Zn2SiO4 with an amorphous structure, reaction Si-O + HCl → Si-Cl + H-O of one molecule with one Si-O bond, at one 1.66 Å bond picked for a low transition state and for a low product, with the attacked Si bonded to 4 O, and the leaving O to 1 Si and 2 Zn at angles of 125° and 130° to the bond / r2SCAN+rVV10 (remark: a learned potential made the glass; the molecule splits at another bond first) / calculated gap of the cell at Γ (in the product): 2.66 eV
HfO2 in the tetragonal P42/nmc phase with 12.5% cerium substitution on the cation sublattice, coherent with the (001) plane of the polar phase at -2% biaxial strain, in its own most stable orientation, one SQS supercell (Hf28Ce4O64) / r2SCAN meta-GGA (remark: the same calculation in r2SCAN+rVV10 missed its lab check; the tetragonal cell is distorted, and is tetragonal only on average; the cell is held, and may deform if free) / mean static permittivity (at fixed strain): 29.7 / static permittivity normal to the film (at fixed strain, with its fourfold axis along the film's normal): 20.4 / lowest principal static permittivity (at fixed strain): 20.3 / middle principal static permittivity (at fixed strain): 32.2 / highest principal static permittivity (at fixed strain): 36.5
amorphous InGaZnO_x (In/Ga/Zn molar ratio 1/4/1), O atom (bonded to 1 Ga and 2 Zn; 3.99 Å from the defect) at interstitial H (charge +1; as a hydroxyl; nearest metals Ga at 2.3 Å, In at 2.8 Å, Ga at 3.0 Å, Zn at 3.1 Å and Ga at 3.2 Å) / HSE06 on r2SCAN geometries (remark: such values missed their lab check; a learned potential made the glass; includes a lasting rearrangement of the glass) / quadrupole coupling C_Q of ¹⁷O: 4.43 MHz
bare siloxane-reconstructed α-quartz SiO2(0001), etch step (*O)4Si + H2O(g) → (*O)3Si(OH) + *OH (H2O breaking the Si-O back bond), lateral cell size: 1.44 nm² / rev-vdW-DF2//r2SCAN+rVV10 (remark: not checked against measurements) / reaction energy (from the separated reactants to the product, at the best site found): -0.67 eV
pristine p(2×2)-reconstructed Si0.5Ge0.5(100) slab with tilted dimers after O adsorption at 9.8 per nm², removal of one surface atom as GeO(g), in-plane supercell area: 1.23 nm2 / RPBE//r2SCAN+rVV10 (remark: not checked against measurements; a rebuilt layer, which a real surface needn't reach; an upper bound; one random arrangement of the alloy) / removal energy (at the easiest site found, with any ligands taken from the surface): 4.36 eV
CoSi (cobalt monosilicide) (P213), unsupported (110) film with a thickness of 0.62 nm, made, 12 layers, Si on both surfaces, cut plane 0.58 Å above the next Co/Si layer, 3.7 O per nm² as an ordered adlayer on the top surface / r2SCAN meta-GGA (remark: this method missed its lab check on elements' work functions; magnetic here, unlike the bulk, perhaps spuriously) / work function (mean of the top and bottom faces): 5.47 eV
non-crystalline Ga-Zn oxide of metal composition Ga:Zn = 1:2, 48 Zn atoms, sample 3, generated by quenching, no defect introduced / r2SCAN with semicore states (remark: such values missed their lab check; a learned potential made the glass) / mean size of the quadrupole coupling C_Q of ⁶⁷Zn (over all): 22.4 MHz / mean size of the quadrupole coupling C_Q of ⁶⁷Zn (over the 38 bonded to 4 O): 23.0 MHz / mean size of the quadrupole coupling C_Q of ⁶⁷Zn (over the 10 bonded to 5 O): 20.1 MHz
zinc-blende GaAs (F-43m), Se on As's site next to interstitial H, charge +1, spin 1/2, about C3v symmetry, nucleus: As with 4 Ga at 2.42 to 2.45 Å, 4.61 Å from the atom with the most spin, mean of 3 alike / r2SCAN on HSE06 geometries (remark: this charge is never the stable one; the isotropic part lacks core polarization; in a test radical the isotropic part was over 25% off the all-electron value) / isotropic ⁷⁵As hyperfine coupling a: 24.5 MHz / axial ⁷⁵As hyperfine coupling b (A∥ = a + 2b): 12.9 MHz